- V_O centre in the near-interface region of the SiO<sub>2</sub>/4H-SiC(1-100) system, z = 0.3 Å into a-SiO<sub>2</sub> (z = 0 at interface 2), bonding neighbors: 2 Si: HSE06 (remark: one site in one model; a metastable level; this method missed its lab check) E<sub>t</sub> − E<sub>v</sub> (+2/+1), 4H-SiC 0.33 eV, +2/+1 transition level below the CBM of 4H-SiC 2.81 eV, defect level (+2/+1) above E<sub>V</sub> of a-SiO<sub>2</sub> 2.81 eV, trap depth below the conduction band of amorphous SiO<sub>2</sub>, +2/+1 transition 4.66 eV, E<sub>t</sub> − E<sub>v</sub> (+1/0), 4H-SiC 0.12 eV, +1/0 transition level below the CBM of 4H-SiC 3.02 eV